Computed values

ordered Ga₀.₇₅Al₀.₂₅P in P4̄3m, Nᵢ center, ordered phase of the alloy; r²SCAN (remark: this charge state isn't settled); nearest-neighbour N–P distance, charge state +1 1.60 Å